| compound | space group | theory | result |
|---|---|---|---|
| Hf$_2$Al | P6$_3$/mmc | r2SCAN | average net Bader charge per Hf atom 0.52 e; average net Bader charge per Al atom -1.05 e |
| Na$_4$ScSbO$_6$ | C2 | r2SCAN | distance to the convex hull 0.0 meV per atom; cohesive energy E$_c$ 4.60 eV per atom; mass density 4.14 g/cm³; ΔE$_f$ with SOC -2.270 eV per atom |
| Mn$_2$ZnN | Cmcm | r2SCAN | formation energy from the elements -0.39 eV per atom |
| Rb$_3$Cd$_2$MnCl$_9$ | P$\bar{3}$m1 | r2SCAN+U+rVV10 | site-averaged Mn spin moment (incl. induced contributions) 5 μB |
| CaAuZnAl$_2$ | Imm2 | r2SCAN | CIE L* 82; a* value 2; b* coordinate in CIELAB colour space 6; C*$_{ab}$ 6 |
| CaY$_2$Pd$_4$Ga$_2$ | C2/m | r2SCAN | plasma energy 3.84 eV; Fermi-surface rms average of v$_F$ 4.81 ×10⁵ m/s; ρλ 17.5 ×10⁻¹⁶ Ω m²; min. plasma freq. 2.78 eV; largest principal plasma frequency 4.96 eV; ρ$_{0λ}$ along the best axis 11.8 ×10⁻¹⁶ Ω m² |
| RbLuNiO3 | Cmcm | r2SCAN+U | splitting between the top valence band and the next same-spin band 0.13 eV |
| C$_2$O$_3$F$_6$ | P$\bar{1}$ | r2SCAN+rVV10 | mean C Bader volume 1.9 Å^3; mean O Bader volume 12.1 Å^3; mean F Bader volume 14.5 Å^3 |
| Ba$_{17}$Sr$_{12}$ | R3m | r2SCAN | cell volume per atom 64.8 Å^3/atom |
| RhSbTe | P213 | r2SCAN | band gap pressure coefficient 5.2 meV/GPa; calculated dE_g/d ln V -0.59 eV; calculated dE_g^dir/d ln V -0.56 eV; inverse volume compressibility 113 GPa |
| NiMn2I6 | C2/m | r2SCAN+U+rVV10 | effective electron mass in the b direction 1.4 m_0; electron mass parallel to the c-axis 3.5 m_0; effective electron mass along a* 23 m_0 |
| Zn2(O2)F4 | Cm | r2SCAN+rVV10 | formation energy from the elements -1.91 eV per atom |
| Rb$_2$Ca(SeO$_3$)$_2$ | R$\bar{3}$m | r2SCAN | cell volume per atom 17.6 Å^3/atom |
| Rb$_2$Mg$_3$PaF$_{12}$ | R$\bar{3}$m | HSE06 | calculated smallest direct gap 3.56 eV |
| BiMg$_2$RhO$_6$ | R3 | r2SCAN | in-plane electron effective mass m*$_{ab}$ 0.38 m_0; electron mass parallel to the c-axis 0.36 m_0 |
| Sr$_2$ZnBiN | P4/mmm | r2SCAN | reflectance trough wavelength 570 nm; reflectance at the dip minimum 33 % |